Formula & Symmetry & System & Theory & Remark & Result \\
\hline
Ir-Pd-Ga compound Ir$_2$PdGa$_3$ & P4/mmm & (110) slab, film 8.2 angstroms in thickness & r²SCAN+D3(BJ)+SOC & - & calculated band gap 0.00 eV \\
Ti-Mo compound Ti$_4$Mo$_3$ & C2/m & (110) slab, film 8.0 angstroms in thickness & r²SCAN+SOC & doubtful: it includes the strain energy of another functional's geometry & surface energy 2.35 J/m2 \\
cadmium aluminum indium oxide (CdAlInO$_4$) & Imma & - & r²SCAN & - & calculated band gap 2.05 eV \\
magnesium silver silicide (Mg$_7$AgSi$_4$) & Cm & long dopant–dopant distance & r²SCAN & doubtful & interaction energy of the pair (negative for attraction) 0.051 eV \\
Cs-K-Au compound Cs$_4$KAu$_5$ & P4/mmm & (110) slab, film 5.9 angstroms in thickness & HSE06 & - & ionization energy 3.29 eV \\
Bi$_5$SbS$_3$Te$_6$ & - & V$_{S}^{0}$ defect (site 1 of 3) in a sheet, supercell size: 30 atoms & HSE06 & doubtful: the cells may differ in a second way, such as a distortion that only some of them made, so their differences needn't come from the stated change & calculated widest gap near the Fermi level 1.120 eV; calculated gap between filled and empty levels 1.120 eV \\
Fe2Si8As3P5 & P1 & - & SevenNet-l3i5 (machine-learned potential) & - & volume 16.8 Å³/atom \\
cesium calcium iodide (Cs$_2$CaI$_4$) & I4/mmm & (100) slab, film 15.1 angstroms in thickness & rev-vdW-DF2 & - & electron affinity 2.16 eV \\
chalcopyrite CdGeP$_2$ & I$\bar{4}$2d & Re$_{Cd}$ defect, on 1 of 10 sublattice sites & r²SCAN & - & substitution energy 1.89 eV \\
Zr4CoPt & I422 & (100) surface, 13.0 Å film & SOGGA & - & work function 2.96 eV \\
Fe-Ni-Ga compound FeNiGa$_2$ & P4/mmm & - & vdW-DF2 & - & density of states within about 0.4 eV of the Fermi level 0.548 states/eV per atom \\
BaTbAgTe3 & Cmcm & neutral Ag vacancy, 36-atom cell & GGA-PBEsol & not the ground state & mean outward shift of the defect site's first shell of neighbours -0.083 Å; largest shift of a host atom 0.120 Å \\